First-principles data

Formula & Symmetry & System & experimental value & Method & Remark & Bulk modulus B [GPa] \\
\hline
Al$_2$Ni$_4$TiSc & #187 & - & - & r2SCAN & - & 145 \\
PtFe$_2$B$_2$ & #127 & - & - & LDA & - & 277 \\
H$_8$Co$_3$P$_2$O$_{12}$ & #14 & - & - & PBEsol & - & 75 \\
body-centered tetragonal NbO$_2$ & #88 & - & bulk modulus 234.55 GPa (tetragonal, 298 K, isothermal, Hill average from single-crystal constants, ultrasonic pulse) & MACE-MPA-0 (machine-learned potential) & - & 210 \\
ScNa2PSe2S2 & P2/m & - & - & PET-MAD-S 1.6 (machine-learned potential) & - & 50 \\
ZnBi2Te & R3m & - & - & PBEsol+D3 & - & 41 \\
CuCoAgTi & #47 & - & - & MACE-MPA-0 (machine-learned potential) & doubtful: it relaxed to a cell whose proportions differ from the given one's by over 8% & 130 \\
RuF2Cl2 & Cmmm & same cell size and shape as RuF2Br2 & - & r2SCAN+rVV10 & - & 10 \\
CrCo2Se4 & C2/m & - & - & SevenNet-l3i5 (machine-learned potential) & - & 80 \\
Ga$_6$P$_4$SbAs & #21 & - & - & PET-OMAD-S (machine-learned potential) & - & 71 \\
PtHgF6 & R-3 & on the lattice of NiHgF6 & - & SevenNet-l3i5+D3(BJ) (machine-learned potential) & - & 62 \\
NiPtAl12 & P-1 & - & - & PET-OMat-S (machine-learned potential) & - & 94 \\
Al$_6$Cu$_2$CoPt & #156 & - & - & MACE-MPA-0 (machine-learned potential) & - & 135 \\
Kr & #225 & at a pressure of 4 GPa & Kr (fcc, Fm-3m) at ambient pressure: bulk modulus 3.4 GPa (0 K) & CHGNet 0.3.0+D3(BJ) (machine-learned potential) & - & 16 \\
AuAg$_3$Ti$_4$Zr$_4$ & #107 & - & - & SevenNet-l3i5 (machine-learned potential) & - & 114 \\
Y$_2$Ca$_6$O & #225 & - & - & PET-OMat-S (machine-learned potential) & - & 23 \\